{"formula": "cubic Ir (111)/cubic GaAs (111)B, lattice match 2", "xc": "r2SCAN+rVV10", "remark": "this method failed a lab check: work of separation", "work of separation [J/m²]": 2.69}
{"formula": "cubic Si (100)/tetragonal BaMoO4 (001) interface", "xc": "r2SCAN+rVV10 with HSE06 band edges", "valence offset (film less substrate) [eV]": 4.25, "conduction offset (film less substrate) [eV]": -0.156}